Calculated properties

HSE06@PBE run on cotunnite-type barium dibromide, I_Br (3-fold site), site fraction 1/16 finished: calculated largest energy gap near the Fermi level = 5.095 eV, calculated E_LUMO − E_HOMO = 5.095 eV
HSE06@PBE run on BiSbTe3 in C2/m finished: calculated bandgap = 0.55 eV